the Σ3 (112)[11̄0] STGB in bcc W (boundary-normal tension at 0 K under lateral constraint, 20-site bicrystal (narrowest 2.7 Å across), GB-to-GB distance 13 Å, 450 eV cutoff energy, strain relative to the clean cell's length) was studied in r2SCAN (remark: not fully relaxed), where its maximum void radius under 27% tensile strain, atomic radii not subtracted equals 3.3 angstrom and its largest lateral relative displacement of neighbouring atom pairs at 27% strain equals 1.0 angstrom.
Ta solute occupying a host-atom site in the Σ5 (310)/[001] symmetric tilt GB of fcc Cu (GB area per Ta atom 0.20 nm², pulled perpendicular to the GB at 0 K with Poisson contraction suppressed, GBs spaced 12 Å apart in a 40-site bicrystal of minimum transverse size 3.6 Å, strain referred to the length L_0 of the pure bicrystal) was studied in r2SCAN (remark: not fully relaxed), where its maximum void radius under 24% tensile strain, atomic radii not subtracted equals 2.8 angstrom and its largest lateral relative displacement of neighbouring atom pairs at 24% strain equals 0.9 angstrom.